- a 5-layer stack of MoSe2 in AbA BcB CaC AbA CaC stacking, sites lettered from the bottom, anions in capitals: HSE06 on r²SCAN+rVV10 geometries (remark: not checked against measurements) CBM energy at 0.56 of the distance from Γ to K, referenced to the top-surface vacuum level -3.929 eV, projected weight of the lowest-energy conduction band state on layer 1 from the bottom 22 %, projected weight of the lowest-energy conduction band state on layer 2 from the bottom 38 %, projected weight of the lowest-energy conduction band state on layer 3 from the bottom 26 %, projected weight of the lowest-energy conduction band state on layer 4 from the bottom 10 %, projected weight of the lowest-energy conduction band state on layer 5 from the bottom 3 %